Calculated properties

According to PBE, trigonal NaClO₄ in P3₁21 has a ρ_calc of 2.30 g/cm3, an energy above the lowest-energy combination of other phases of 71 meV/atom and an E_coh per atom of 3.05 eV per atom. In experiments on NaClO4 (Cmcm), the cohesive energy is 2.818 eV per atom. In experiments on NaClO4 (orthorhombic, Cmcm), the density is 2.52 g/cm³.